DFT results

- gaseous InBr3(SMe2)⁺, doublet, in loosely held pieces, cation of: tribromo(dimethyl sulfide)indium: ωB97X-D3(BJ) (remark: DFT may falsely share the charge between the ion's pieces) stockholder (Hirshfeld) charge on In 0.60 e, least positive Hirshfeld partial charge among the bromine atoms -0.13 e, most positive Hirshfeld charge on a single Br atom -0.07 e, Hirshfeld ρ$_{s}$(In) 0.01, minimum Hirshfeld atomic spin population ρ$_{s}$(Br) 0.00, highest Br Hirshfeld spin population 0.24
- gaseous InMe(NiPr2)⁻, singlet, anion of: (diisopropylamido)(methyl)indium: ωB97X-D3(BJ) stockholder (Hirshfeld) charge on In -0.06 e, charge on the methyl ligand from Hirshfeld population analysis -0.40 e, Hirshfeld charge on the diisopropylamido ligand -0.55 e
- gaseous InBr2⁻, singlet, anion of: indium dibromide: ωB97X-D3(BJ) stockholder (Hirshfeld) charge on In 0.01 e, partial charge per Br atom (Hirshfeld) -0.51 e
- gaseous In(MeCp)Me⁺, singlet, cation of: methyl(methylcyclopentadienyl)indium: ωB97X-D3(BJ) stockholder (Hirshfeld) charge on In 0.72 e, Hirshfeld partial charge of the methylcyclopentadienyl (MeCp) ligand 0.23 e, charge on the methyl ligand from Hirshfeld population analysis 0.05 e
- gaseous In(OH)3⁺, doublet, cation of: trihydroxoindium: ωB97X-D3(BJ) stockholder (Hirshfeld) charge on In 1.02 e, least positive Hirshfeld partial charge on a hydroxide ligand -0.14 e, most positive Hirshfeld fragment charge of a hydroxo (OH) ligand 0.27 e, Hirshfeld ρ$_{s}$(In) 0.01, minimum Hirshfeld spin population on an OH ligand 0.00, highest Hirshfeld spin population ρ$_{spin}$ on a single OH ligand 0.98
- gaseous InMeEt⁺, singlet, cation of: ethyl(methyl)indium: ωB97X-D3(BJ) stockholder (Hirshfeld) charge on In 0.94 e, charge on the methyl ligand from Hirshfeld population analysis 0.01 e, Hirshfeld charge of the ethyl ligand 0.06 e
- gaseous InMe2(SiCl3)⁺, doublet, cation of: dimethyl(trichlorosilyl)indium: ωB97X-D3(BJ) stockholder (Hirshfeld) charge on In 0.69 e, Hirshfeld fragment charge per coordinated methyl group -0.02 e, Hirshfeld charge on the trichlorosilyl ligand 0.36 e, Hirshfeld ρ$_{s}$(In) 0.18, Hirshfeld spin population ρ$_{spin}$ of each coordinated methyl group 0.04, Hirshfeld spin population on the trichlorosilyl ligand 0.74
- gaseous InMe⁻, doublet, anion of: methylindium: ωB97X-D3(BJ) (remark: more diffuse functions might bind the anion more) stockholder (Hirshfeld) charge on In -0.56 e, charge on the methyl ligand from Hirshfeld population analysis -0.43 e, Hirshfeld ρ$_{s}$(In) 0.93, sum of Hirshfeld atomic spin populations over the methyl ligand 0.07
- gaseous InMe2(NH2), name: amidodimethylindium: ωB97X-D3(BJ) stockholder (Hirshfeld) charge on In 0.63 e, Hirshfeld fragment charge per coordinated methyl group -0.19 e, Hirshfeld fragment charge of the amide (NH2) ligand -0.25 e
- gaseous In(MeCp)Me2, name: dimethyl(methylcyclopentadienyl)indium: ωB97X-D3(BJ) stockholder (Hirshfeld) charge on In 0.58 e, Hirshfeld partial charge of the methylcyclopentadienyl (MeCp) ligand -0.23 e, least positive Hirshfeld group charge among the methyl ligands -0.18 e, most positive Hirshfeld ligand charge q(CH3) -0.17 e
- gaseous InCl2(OSiH3)⁺, doublet, cation of: dichloro(siloxo)indium: ωB97X-D3(BJ) (remark: the ion is at best metastable) stockholder (Hirshfeld) charge on In 0.89 e, least positive Hirshfeld partial charge among the chlorine atoms -0.08 e, most positive Hirshfeld charge on a single Cl atom 0.04 e, Hirshfeld charge on the siloxo ligand 0.15 e, Hirshfeld ρ$_{s}$(In) 0.02, minimum Hirshfeld atomic spin population ρ$_{s}$(Cl) 0.00
- gaseous InMe(AsH3)⁺, doublet, cation of: (arsine)(methyl)indium: ωB97X-D3(BJ) stockholder (Hirshfeld) charge on In 0.61 e, charge on the methyl ligand from Hirshfeld population analysis 0.01 e, Hirshfeld charge on the arsine ligand 0.38 e, Hirshfeld ρ$_{s}$(In) 0.60, sum of Hirshfeld atomic spin populations over the methyl ligand 0.31, Hirshfeld spin population on the arsine ligand 0.09
- gaseous InH2Me⁺, doublet, cation of: dihydrido(methyl)indium: ωB97X-D3(BJ) stockholder (Hirshfeld) charge on In 0.83 e, stockholder (Hirshfeld) charge on each H atom attached solely to the central In -0.04 e, charge on the methyl ligand from Hirshfeld population analysis 0.24 e, Hirshfeld ρ$_{s}$(In) 0.18, Hirshfeld spin population on each terminal H atom bonded to the central In 0.03, sum of Hirshfeld atomic spin populations over the methyl ligand 0.77
- gaseous In(O)H⁺, doublet, cation of: hydridooxoindium: ωB97X-D3(BJ) stockholder (Hirshfeld) charge on In 1.13 e, stockholder (Hirshfeld) charge on O -0.15 e, stockholder (Hirshfeld) charge on H 0.03 e, Hirshfeld ρ$_{s}$(In) 0.04, Hirshfeld ρ$_{s}$(O) 0.97, Hirshfeld ρ$_{s}$(H) -0.01
- gaseous InCl2I, name: dichloroiodoindium: ωB97X-D3(BJ) stockholder (Hirshfeld) charge on In 0.58 e, partial charge per Cl atom (Hirshfeld) -0.24 e, stockholder (Hirshfeld) charge on I -0.11 e
- gaseous InMe2(OtBu), name: (tert-butoxo)dimethylindium: ωB97X-D3(BJ) stockholder (Hirshfeld) charge on In 0.64 e, Hirshfeld fragment charge per coordinated methyl group -0.16 e, Hirshfeld partial charge of the tert-butoxo ligand -0.31 e